Simulation summary

crystal, symmetry, system, theory, remark, result
GaSc4C2Sb, P-6m2, -, PBEsol, -, density of states within about 0.2 eV of the Fermi level 0.384 states/eV per atom; shear modulus (Hill average) 64.26 GPa; Young's modulus (Hill average) 158.7 GPa; elastic constant C11 198.2 GPa; elastic constant C12 63.87 GPa; elastic constant C13 46.32 GPa
AuPdSc2 (110) surface, P4/mmm, 4.7 Å film, PBEsol, -, density of states within about 0.2 eV of the Fermi level 0.874 states/eV per atom
Fe4ZnGa, C2/m, "(110) surface, 7.0 Å film", r²SCAN, -, density of states within about 0.2 eV of the Fermi level 0.565 states/eV per atom; spin polarisation near the Fermi level -34.80 %; largest spin moment on one atom 2.763 μB
GaAgAuSc, -, "(110)-oriented slab, about 9 Å thick, with Cu for the outermost Ag", HSE06, -, density of states within about 0.2 eV of the Fermi level 0.308 states/eV per atom
Ga6Cu3La2 (10-10) surface, P-62m, 6.6 Å film, r²SCAN, -, density of states within about 0.2 eV of the Fermi level 0.716 states/eV per atom
Ni3Pt (11-20) surface, R-3m, 6.5 Å film, LDA, -, density of states within about 0.2 eV of the Fermi level 1.858 states/eV per atom; spin polarisation near the Fermi level -67.31 %; largest spin moment on one atom 0.793 μB
HfY2P3, I4/mmm, -, HSE03, -, density of states within about 0.2 eV of the Fermi level 0.216 states/eV per atom
AuMoV2, -, "(100)-oriented slab, about 9 Å thick (on the ordered crystal's own axes), with Ag for the outermost Au", r²SCAN, doubtful, density of states within about 0.2 eV of the Fermi level 0.747 states/eV per atom; spin polarisation near the Fermi level 24.75 %; largest spin moment on one atom 2.262 μB